Computed values

1. C14H30CoN2O16 (P-1): r2SCAN+U+rVV10 electron density of states mass 7.5 m_e, effective density of conduction states at 300 K 5.1e+20 per cm³, distance to the next conduction band of its spin 0.55 eV, distance to the conduction bottom of the other spin 0.03 eV, hole density of states mass 15 m_e, effective density of valence states at 300 K 1.4e+21 per cm³
2. RbSnIO6 (P6322): DFT-r2SCAN electron density of states mass 0.62 m_e, effective density of conduction states at 300 K 1.2e+19 per cm³, distance to the next conduction band 0.22 eV, hole mass 7.7 m_e, hole density of states mass 8.5 m_e, effective density of valence states at 300 K 6.2e+20 per cm³
3. Ba4CaCu2V4F28 (C2): r2SCAN+U electron density of states mass 16 m_e, effective density of conduction states at 300 K 1.6e+21 per cm³, distance to the next conduction band of its spin 0.03 eV, distance to the conduction bottom of the other spin 0.74 eV, hole density of states mass 20 m_e, effective density of valence states at 300 K 2.3e+21 per cm³
4. RhMgAsO6 (#163): DFT-r2SCAN electron density of states mass 16 m_e, effective density of conduction states at 300 K 1.6e+21 per cm³, distance to the next conduction band of its spin 0.00 eV, hole mass 1.3 m_e, hole density of states mass 2.9 m_e, effective density of valence states at 300 K 1.2e+20 per cm³
5. WNaKO2F4 (#129): DFT-r2SCAN electron density of states mass 15 m_e, effective density of conduction states at 300 K 1.5e+21 per cm³, distance to the next conduction band 0.00 eV, hole mass 6.3 m_e, hole density of states mass 10 m_e, effective density of valence states at 300 K 8.1e+20 per cm³
6. SrAg2Rb3F9 (#12): DFT-r2SCAN electron density of states mass 6.3 m_e, effective density of conduction states at 300 K 4e+20 per cm³, distance to the next conduction band of its spin 0.00 eV, hole mass 2.7 m_e, hole density of states mass 4.5 m_e, effective density of valence states at 300 K 2.4e+20 per cm³
7. RbFr2At3 (#164): r2SCAN+rVV10 electron density of states mass 0.28 m_e, effective density of conduction states at 300 K 3.7e+18 per cm³, distance to the next conduction band 1.43 eV, hole mass 2.8 m_e, hole density of states mass 4.6 m_e, effective density of valence states at 300 K 2.5e+20 per cm³
8. Tl2IrLiH6 (#164): DFT-r2SCAN electron density of states mass 1.7 m_e, effective density of conduction states at 300 K 5.6e+19 per cm³, distance to the next conduction band 0.96 eV, hole mass 0.94 m_e, hole density of states mass 2.2 m_e, effective density of valence states at 300 K 8.4e+19 per cm³
9. C32H16Cl2GeN8 (#2): r2SCAN+rVV10 electron density of states mass 4.4 m_e, effective density of conduction states at 300 K 2.3e+20 per cm³, distance to the next conduction band 0.03 eV, hole mass 2.2 m_e, hole density of states mass 2.2 m_e, effective density of valence states at 300 K 8.2e+19 per cm³
10. marcasite-type RuSb2: DFT-r2SCAN electron density of states mass 1.3 m_e, effective density of conduction states at 300 K 3.8e+19 per cm³, distance to the next conduction band 0.51 eV, hole mass 0.44 m_e, hole density of states mass 0.70 m_e, effective density of valence states at 300 K 1.5e+19 per cm³
11. MnFe5P6O24 (#1): r2SCAN+U electron density of states mass 20 m_e, effective density of conduction states at 300 K 2.2e+21 per cm³, distance to the next conduction band of its spin 0.00 eV, distance to the conduction bottom of the other spin 0.05 eV, hole mass 16 m_e, hole density of states mass 5.2 m_e
12. C40H24CuN6O6 (#2): r2SCAN+rVV10 electron density of states mass 9.1 m_e, effective density of conduction states at 300 K 6.9e+20 per cm³, distance to the next conduction band of its spin 0.69 eV, distance to the conduction bottom of the other spin 0.69 eV, hole mass 4.2 m_e, hole density of states mass 3.9 m_e